VMo4GeSi2 in I4/mcm, (101) surface, 6.5 Å film by HSEsol -> work function 4.37 eV